- melilite-type Sr2MnSi2O7, (201)-oriented surface: DFT (r2SCAN) surface energy 1.05 J/m2
- La2Sn2O7 (space group P21/c), (001) surface: DFT (r2SCAN) (remark: perhaps lowered by a distortion) surface energy 0.95 J/m2
- rhombohedral HgAsP (space group R3m), (11-20)-oriented surface: r2SCAN+rVV10 (remark: perhaps lowered by a distortion) surface energy 0.67 J/m2
- tetragonal Tl2ZnSnTe4 (space group I-42m), (321)-oriented surface: r2SCAN+rVV10 surface energy 0.39 J/m2
- tetragonal ordered Mg0.5Cd0.5Br2 (space group I-4), (100)-oriented surface: DFT (r2SCAN) surface energy 0.10 J/m2
- monoclinic CuSi2Sb3 (space group Cc), (001)-oriented surface: DFT (r2SCAN) surface energy 0.62 J/m2
- monoclinic HgS2O7 (space group P21/c), (10-1)-oriented surface: DFT (r2SCAN) surface energy 0.31 J/m2
- orthorhombic Nb3GaSi (space group Cmmm), (210)-oriented surface: DFT (r2SCAN) surface energy 2.49 J/m2
- orthorhombic LuFeO3 (space group Pnma), (121)-oriented surface: DFT (r2SCAN) surface energy 1.29 J/m2
- rutile titanium(IV) oxide (space group P42/mnm), (100)-oriented surface: DFT (r2SCAN) surface energy 0.92 J/m2; vs experiment: TiO2 (rutile, P42/mnm): mean surface energy 2.2 J/m² (surface enthalpy)
- CaCrO4 (space group I41/amd), (310) surface, no spin: DFT (r2SCAN) surface energy 0.47 J/m2
- ZrCoNi (space group Imma), (211) surface: DFT (r2SCAN) surface energy 2.21 J/m2
- orthorhombic caesium pentafluorotellurate(IV) (space group Pnma), (210)-oriented surface: r2SCAN+rVV10 surface energy 0.17 J/m2
- D03 TaW3, (110)-oriented surface: DFT (r2SCAN) surface energy 3.38 J/m2
- MnP-type vanadium monoarsenide (space group Pnma), (001)-oriented surface: DFT (r2SCAN) surface energy 1.74 J/m2
- Cu3TaTe4 (space group P-43m), (100) surface: r2SCAN+rVV10 surface energy 0.55 J/m2
- orthorhombic HfIrGe (space group Pnma), (210)-oriented surface: DFT (r2SCAN) surface energy 1.75 J/m2
- NaHSO4·H2O (space group Cc), (201) surface: r2SCAN+rVV10 surface energy 0.37 J/m2
- tetragonal Gd2Sb (space group I4/mmm), (114)-oriented surface: r2SCAN+rVV10 surface energy 1.06 J/m2
- Sc2Ir5AlB2 (space group P4/mbm), (111) surface: DFT (r2SCAN) surface energy 2.60 J/m2
- orthorhombic ordered ZnBeTe1.9375Se0.0625 (space group Imm2), (211)-oriented surface: DFT (r2SCAN) surface energy 0.54 J/m2
- gadolinium orthoferrite (GdFeO3), (120)-oriented surface: DFT (r2SCAN) surface energy 1.41 J/m2
- cubic ordered Sr0.25Ca0.75O (space group Pm-3m), (100)-oriented surface: DFT (r2SCAN) surface energy 0.68 J/m2
- A15 Mo3Al, (100)-oriented surface: DFT (r2SCAN) surface energy 2.96 J/m2